Simulation summary

Within PBE, Al₄Pt₄Y₃ (Immm, No. 71) is found to have a net magnetic moment of 0.00 μB per atom.

Within r2SCAN+rVV10, Bi₃MgScLi₄ (R3m, No. 160) is found to have a net magnetic moment of 0.00 μB per atom.

MgMoO₄ (magnesium molybdate) (F-43m, No. 216) was studied in r2SCAN, where its net magnetic moment equals 0.00 μB per atom.

GaNb4Te4Se4 (F-43m) was studied in PBE, where its net magnetic moment equals 0.07 μB per atom.

NiYCa₂ (Cmcm, No. 63) was studied in r2SCAN, where its net magnetic moment equals 0.00 μB per atom.

TlSbO₃ (R-3, No. 148) was studied in optB86b-vdW, where its net magnetic moment equals 0.00 μB per atom.

TiNaF₄ (Pbcn, No. 60) was studied in r2SCAN, where its net magnetic moment equals 0.00 μB per atom.

Within r2SCAN, Ta2ZnAl3 (P63/mmc) is found to have a net magnetic moment of 0.00 μB per atom.

Within HSEsol, BaPb2WO6 (R-3) is found to have a net magnetic moment of 0.00 μB per atom.

PtThLu (Fmmm, No. 69) was studied in r2SCAN, where its net magnetic moment equals 0.09 μB per atom.

Within r2SCAN+rVV10, KSb₂O₃I (R3m, No. 160) is found to have a net magnetic moment of 0.00 μB per atom.

Within r2SCAN, Lu₃YB₄O₁₂ (R3m, No. 160) is found to have a net magnetic moment of 0.00 μB per atom.